Simulation summary

compound  space group  case  lab value  method  remark  VBM depth below vacuum [eV]
monoclinic AlGaO3  No. 12  (100) slab, 5.2-Å-thick slab  -  revPBE  -  6.60
ZrTiSeS3O2  -  sheet  -  HSEsol  doubtful  5.80
CsCl-type RbI  Pm-3m  (110) surface, 15.4 Å film  RbI (Fm-3m): ionisation energy = 7.3 eV (photoemission threshold)  PBEsol+D3  -  4.76
trigonal CaMg2Sb2  No. 164  (0001) slab, 14.9-Å-thick slab  -  GGA-PBE  -  3.62
rhombohedral Mg2Zn3S3Se2  No. 160  (11-20) slab, 3.9-Å-thick slab  -  GGA-PBEsol  -  6.28
trigonal In3GaN3As  No. 156  (11-20) slab, 3.6-Å-thick slab  -  r2SCAN+rVV10  -  5.57
Sb2STe2  -  sheet  -  rSCAN  doubtful  5.89
AlSb  F-43m  (110) surface, 13.2 Å film  ionisation energy = 5.22 eV (single crystal, (110) face, 2e+17 carriers per cm³, 300 K, p-type, photoemission threshold)  HSE06@PBE  -  5.14
stishovite (SiO2)  No. 136  (100) slab, 4.2-Å-thick slab  SiO2 (amorphous): ionisation energy = 9.4 eV  optB88-vdW  -  9.07
delafossite CuInO2  No. 166  (11-20) slab, 6.7-Å-thick slab  -  r²SCAN  -  4.64
orthorhombic WMoSSe3  No. 31  sheet, N = 3 layers  -  LDA  doubtful  4.75
rhombohedral BiSbSeTe2  No. 160  sheet, 1 layer thick  -  LDA  doubtful  5.15
AlGaN2  P3m1  (11-20) surface, 4.7 Å film  -  GGA-PBE  -  5.46
zinc blende AlN  -  (110) slab, 6.2-Å-thick slab  AlN (P63mc): ionisation energy = 9.5 eV (air-exposed epitaxial film, unchanged after sputter and anneal, synchrotron ARUPS)  HSE03  -  6.45
monoclinic HfTiO4  No. 13  (001) slab, 10.2-Å-thick slab  -  GGA-PBE  -  6.05
monoclinic As2Se3  No. 14  sheet, 1 layer thick  -  HSE  -  5.77
tetragonal ScTaO4  No. 119  (100) slab, 3.9-Å-thick slab  -  GGA-PBE  -  7.30
orthorhombic Ga2AlAs3  No. 44  (010) slab, 12.1-Å-thick slab  -  GGA-PBEsol  -  5.12
Mg2Si  -  (110) film, with a thickness of about 11 Å  -  GGA-PBE  -  3.96
orthorhombic GaAl2As3  No. 44  (100) slab, 4.1-Å-thick slab  -  GGA-PBE  -  5.50
monoclinic HfZrO4  No. 14  (001) slab, 10.7-Å-thick slab  -  vdW-DF2  -  6.70
ZrTiO4  C2/m  (100) surface, 15.4 Å film  -  GGA-PBEsol  -  5.85
rhombohedral HgZnSSe  No. 160  (11-20) slab, 16.3-Å-thick slab  -  r²SCAN  -  5.86
rhombohedral Sb2SeTe2  No. 160  sheet, 1 layer thick  -  optB88-vdW  doubtful  5.19